* wurtzite BeTe, (10-10) face, atoms: as cut, against: CdTe: band alignment (HSE06, as a correction to r2SCAN+rVV10) HSE06 CBO vs. CdTe 1.90 eV, HSE06 hole injection barrier from CdTe -0.57 eV, lowest carrier injection barrier from CdTe calculated with the HSE06 hybrid functional -0.57 eV
* tetragonal FrLiAl4Sb2Te4 (space group I-4m2, no. 119): r2SCAN+D4 density ρ 4.71 g/cc, energy relative to competing phases 36 meV atom⁻¹